Simulation summary

When HfBaAs2O8 in P-3 is calculated with DD-r2SCANH+SOC, the calculated E_gap is 7.96 eV.